DFT results

bare (0001)-oriented cobalt surface, surface Co atom (bonded to 9 Co, and to W of the adsorbate; level with the adsorbate-free surface's top heavy atom) beside the adsorbed product of the step WF5* → WF4* + F* (earlier: WF6 dissociates at its bond to F), coverage 1.19 per nm²
functional: r²SCAN+rVV10
remark: the product may have lower forms
shortest bond length Co-Co: 2.42 Å
longest bond length Co-Co: 2.54 Å
bond length Co-W (to the adsorbate): 2.21 Å